Calculations on the gas-phase reaction Al(CH2CHCH2)(N(CH3)2)2 → Al(N(CH3)2) + CH3N(CH3)CH2CHCH2 with transition-state theory on r²SCAN-D4//PBE0-D3(BJ) with Lindemann falloff (remark: the same calculation in ωB97M-V missed its lab check on main-group rates; the saddle lies below the separated products) yield a log10 of the rate constant in s⁻¹ (300 °C, in 100 Pa of N2) of -2.9.

Calculations on a full inhibitor layer of HCOOH (bound by HCOOH → CHO2* + ½ H2) on clean (111) surface of copper (1.48 nm² periodic slab, molecular surface concentration 6.7 nm⁻²) with r²SCAN+rVV10 yield a mean length of the O-Cu bonds to the surface of 2.06 Å, a mean Bader charge of a molecule's largest adsorbed fragment of -0.64 e and a change in the cell's dipole moment from the uninhibited surface (positive if its positive end points outward) of 0.84 e Å.

Calculations on SiHOCH(CH₃)₂* dissociation to CH₃CH(CH₃)O* and SiH* on the silicon-terminated (021) surface of C49-phase TiSi₂ (a < c < b setting) with harmonic transition-state theory on rev-vdW-DF2 (remark: this method missed its lab check on barriers) yield a log10 of the backward rate constant in s⁻¹ (300 °C, per site at unit coverages) of 4.0.

With rev-vdW-DF2, we obtain for the H-adatom-decorated vanadium-on-Mo defect in unsupported monolayer MoS₂ (2H phase) (remark: a lower bound, as the guest's own compounds aren't counted; not checked against measurements) a formation energy when neutral (Mo-rich, with V from bcc V and H from H2 gas) of 0.39 eV and a formation energy when neutral (S-rich, with V from bcc V and H from H2 gas) of -2.28 eV.

With r²SCAN on r²SCAN+rVV10 geometries, we obtain for a surface O atom (bonded to Ga, and to Hf of the adsorbate; level with the adsorbate-free surface's top heavy atom) beside the adsorbed product of the step O-H* + Hf(NMe2)4 → O-Hf(NMe2)3* + HNMe2 on GaAs(110) fully covered with Ga-OH and As-H groups (one OH per top Ga, one H per top As) (adsorbate coverage of 0.74 per nm²) (remark: the surface is metastable, as it has a lower form; the product may have lower forms) a Bader charge of O (ground state) of -1.25 e and a Bader charge of O (with the core hole, counting its charge) of -0.76 e.

Calculations on the gas-phase oxidative addition Ru(cymene) + SiH2Cl2 → Ru(SiH2Cl)(cymene)Cl (cymene: p-cymene) with collision theory for hard spheres 5 Å across (remark: not checked against measurements; no saddle was found, and the real rate may be far lower; needs a change of spin, so may be far slower; may be far slower at low pressure) yield a log10 of an upper bound on the rate constant in cm³ molecule⁻¹ s⁻¹ (100 °C, triplet path, high-pressure limit) of -9.6, a log10 of an upper bound on the rate constant in cm³ molecule⁻¹ s⁻¹ (200 °C, triplet path, high-pressure limit) of -9.5, a log10 of an upper bound on the rate constant in cm³ molecule⁻¹ s⁻¹ (300 °C, triplet path, high-pressure limit) of -9.5 and a log10 of an upper bound on the rate constant in cm³ molecule⁻¹ s⁻¹ (400 °C, triplet path, high-pressure limit) of -9.5.

Calculations on O_Si in elemental silicon-I (defect charge -1, 1 unpaired spin, O shifted off its lattice site, akin to an interstitial-vacancy complex, no phonon scattering by electrons or holes, 1E20 defects/cc) with r²SCAN + T-matrix and Boltzmann transport (remark: this method missed its lab check on dopants that give free carriers; leaves out scattering by the defect's spin or reorientation) yield a reduction of the lattice thermal conductivity at 300 K of 61 % and an added thermal resistivity at 300 K of 9.7 m K/kW.

With LC-ωPBE-D3(BJ)/SMD//B3LYP-D4, we obtain for Si–N bond rupture upon HF attack on the silicon nitride model compound Si(NHSiH₃)F₂-NHSiH₃ in aqueous media (associative pathway, 3 additional explicit waters, etchant concentration 1 mol/L) (remark: this method missed its lab check; ωB97M-V's Si-N barriers are far below those from measured etch rates) a Gibbs energy barrier at 25 °C (largest rise from the reactants or any minimum reached first) of 43.0 kJ/mol and a log10 of the Eyring rate per bond in s⁻¹ (25 °C, 1 mol/L of etchant) of 5.3.

With harmonic transition-state theory on RPBE//rev-vdW-DF2, we obtain for the reaction Mo(PhEt)2* → Mo(cyclo[C(CHCH3)CHCHCHCHCH])(PhEt)* + H* on Mo(110) precovered with 4.6 H per nm² (1.75 nm² cell, PhEt: ethylbenzene) (remark: may be too fast, as any rise to the separated fragments isn't counted; the reactant is unbound in this method, so this means little) a log10 of the forward rate constant in s⁻¹ (200 °C) of 11.0, a log10 of the forward rate constant in s⁻¹ (300 °C) of 11.4 and a log10 of the forward rate constant in s⁻¹ (400 °C) of 11.7.

Calculations on a free-standing (111) film of 5 cation layers cut from monoclinic (P21/c) HfO2 (with 4 HF taken up on each face per 49 Å² cell) with r²SCAN+rVV10 (remark: not checked against measurements) yield a change from the bulk in the spacing between cation layers 1 and 2 (counted from the surface, mean of both faces) of 0.0 % and a change from the bulk in the spacing between cation layers 2 and 3 (counted from the surface, mean of both faces) of 0.2 %.

Calculations on a Zn atom (bonded to 4 O; 3.64 Å from the defect) at an O vacancy (charge +2; the missing O was bonded to 2 In and 2 Zn; nearest metals In at 1.6 Å, Zn at 2.8 Å, In at 2.8 Å, Zn at 3.2 Å and Zn at 3.2 Å) in amorphous ternary oxide containing indium and zinc in a mole ratio of 1 to 3 with r²SCAN (remark: such values missed their lab check; a learned potential made the glass; includes a lasting rearrangement of the glass) yield a quadrupole coupling C_Q of ⁶⁷Zn of 21.5 MHz and a field-gradient asymmetry η of 0.76.

Calculations on gaseous IrF2(OH)⁻ (doublet, anion of: difluoro(hydroxo)iridium) with ωB97M-V//ωB97X-D3(BJ) yield an electronic energy of the quartet relative to the doublet of 0.17 eV.